{"formula": "alpha-Zn2V2O7", "sg": "C2/c", "case": "+3% biaxial strain in the (001) plane", "xc": "HSE06", "theoretical minimum direct band gap [eV]": 4.242}
{"formula": "TiPtSi", "sg": "F-43m, no. 216", "case": "+1% (001) biaxial strain, out-of-plane dimension fixed", "xc": "PBEsol+DMFT", "largest persistent d-electron local moment in the paramagnet [μ_B]": 0.000, "highest instantaneous on-site magnetic moment of the d electrons [μ_B]": 1.572}
{"formula": "Sc4Au3In", "sg": "R-3m, no. 166", "case": "P = 3 GPa", "xc": "PET-OMat-S (machine-learned potential)", "volume per atom [Å3/atom]": 19.8}
{"formula": "Fe3Al2Si", "sg": "P4/mmm", "xc": "SevenNet-0 (machine-learned potential)", "remark": "without LO-TO splitting", "maximum zone-center phonon frequency (no LO-TO splitting) [cm⁻¹]": 300}
{"formula": "MgTi2Cu3", "sg": "P4/mmm, no. 123", "xc": "PBEsol", "magnetization M [μB/atom]": 0.20}
{"formula": "Ba2In3Si", "sg": "Amm2", "xc": "vdW-DF2", "volume per atom [Å3/atom]": 37.1}
{"formula": "ordered In0.25Ga0.25Al0.5N", "sg": "P-42m, no. 111", "case": "P = 10 GPa", "xc": "r2SCAN", "volume per atom [Å3/atom]": 11.3}
{"formula": "Hf2Ti2O", "sg": "P4/mmm, no. 123", "xc": "MACE-MPA-0 (machine-learned potential)", "C44 [GPa]": 76.37, "ν (Hill average)": 0.341, "aggregate compressional wave velocity VP [km/s]": 4.598, "transverse elastic wave velocity in the polycrystal [km/s]": 2.259, "Debye temperature from elastic constants [K]": 298.9}